[r2SCAN meta-GGA] cubic Si (Fd-3m), interstitial N at the full screw dislocation core, Burgers vector 1/2⟨110⟩, line along ⟨110⟩, core structure: glide set, reconstructed with a double period, one defect per 15.4 Å of line (remark: this method missed its lab check): binding energy to the dislocation (positive if they attract, Fermi level 0.21 eV above the valence band) = 1.91 eV, binding energy to the dislocation (positive if they attract, Fermi level 0.57 eV above the valence band) = 2.00 eV